Calculated properties

freestanding ZrO₂ membrane with (1̄01) faces and 8 cation layers, derived from the monoclinic P21/c polymorph, at -3% biaxial strain, bare; r²SCAN on r²SCAN+rVV10 geometries (remark: not checked against measurements); specific surface energy (mean of both faces, relative to the equally strained crystal) 1.40 J/m^2; excess energy over the strain-free bulk monoclinic polymorph (P21/c) 430.6 meV per cation; bulk energy difference ΔE (equally strained parent crystal minus unstrained monoclinic P21/c) 67.0 meV per cation; magnitude of the vacuum-level step across the film 0.00 eV
aqueous cleavage of the Ti-N bond of Ti(NH2)3-NHTi(NH2)3 (a cluster model of a nitrogen-rich nitride of Ti) by H2O2 (keeping its O-O bond), 3 further explicit waters, etchant at 1 mol/L, a path on which the metal first binds the new group; PBE0-D3(BJ)/SMD//B3LYP-D4 (remark: this method missed its lab check; another path, with a much lower barrier, may be taken instead; the metal has fewer neighbors than in many solids, so may react far more easily than its film; the metal may hold too few waters; ωB97M-V's barriers on metals are below measured ones; forms with a further bridge, which can be much lower, were left out); Gibbs free energy of activation ΔG‡ at 25 °C for the greatest climb from the reactants or any previously reached minimum 42.1 kJ/mol; log10 of the per-bond transition state theory rate in s⁻¹ at 25 °C in 1 M etchant 5.4
H interstitial near the interface of pseudomorphic Al₀.₂₅Ga₀.₇₅N with GaN(0001), 2.5 Å into the Al0.25Ga0.75N from interface 1, the Ga face, (0001), of GaN against Al0.25Ga0.75N, bonded to 1 Ga + 1 N at charge +1, bonded to 1 Al + 2 Ga at charge -1; TASK (remark: one site in one model; shallow levels aren't counted; its depth differs with its charge); preferred charge state in the p-type limit (Fermi level at the GaN VBM) 1 e; stable defect charge state at E_F = E_C of GaN -1 e
Al(CH₃)Br(a) → Al(CH₃)(a) + Br(a) on the Mo(111) facet; RPBE//rev-vdW-DF2 (remark: this method puts whole depositions too far uphill); reaction energy relative to isolated adsorbed species, without coadsorbate interactions -0.29 eV
monoclinic HfO2 (space group P21/c), Ru on Hf's site, charge 0, spin 1, about C1 symmetry, nucleus: O with 1 Ru at 1.95 Å and 2 Hf at 2.07 to 2.09 Å, 1.95 Å from the atom with the most spin; r²SCAN on HSE06 geometries; ¹⁷O nuclear quadrupole coupling e²Qq/h -4.65 MHz; Voronoi spin population of the atom 0.042 electrons
an N dangling bond (backed by two Si) near the interface of Si3N4 on the polar faces of GaN, 2.4 Å into the amorphous Si3N4 from interface 2, the N face, (000-1), of GaN against Si3N4, total charge 0, reaction: N• + H2 → N-H + H; HISS (remark: one path at one site in one model; the released atom ends up bonded, not free; not checked against measurements); energy barrier from the initial state to the transition state 1.04 eV
cluster of 4 Sb atoms on Ru(0001), unreacted with the surface; RPBE (remark: the same calculation in r2SCAN+rVV10 missed its lab check; a larger cell may hold a lower, longer shape); energy of the heaped or upright form less the flat-lying form 2.93 eV
ordered Hf₀.₅Zr₀.₅O₂ (space group Cmmm), gold substitutional on zirconium (Au_Zr); DD-RSH-CAM (remark: spin-orbit coupling matters here, and is left out; less sure for a partly filled d or f shell); transition level (+1/-1) above E_v 2.29 eV; transition level (+1/-1) below E_c 4.16 eV; double acceptor level (-1/-2) above E_v 3.25 eV; double acceptor level (-1/-2) below E_c 3.20 eV; triple acceptor level (-2/-3) above E_v 4.27 eV; triple acceptor level (-2/-3) below E_c 2.18 eV
PdAl (space group P2₁3), aluminum vacancy defect (v_Al); r²SCAN + defect scattering theory (remark: not checked against measurements); specific residual resistivity (dilute limit) 52.4 μΩ cm per at.%
layered hexagonal GaN alloyed with Mg and Ta (33.3% and 16.7% of the cation sublattice, respectively), flat layers imposed, stress-free, one quasi-random Ga24Mg16Ta8N48 cell; DFT (r2SCAN) (remark: not checked against measurements); relative energy (wurtzite phase = 0) 123.2 meV per formula unit
4H-SiC, oxygen interstitial (Oᵢ); r²SCAN with HSE06 band edges (remark: a lower state may be missing; the host's gap may be too narrow); transition level (0/-2) above E_v 2.48 eV; transition level (0/-2) below E_c 0.66 eV
ZnInGaO₄ (space group R3m), germanium substitutional on gallium (Ge_Ga), with the pure elements as reservoirs; rev-vdW-DF2 with HSE06 band edges (remark: not checked against measurements); formation energy (E_F = E_g/2) 0.06 eV; ground-state defect charge for E_F − E_V = E_g/2 1 e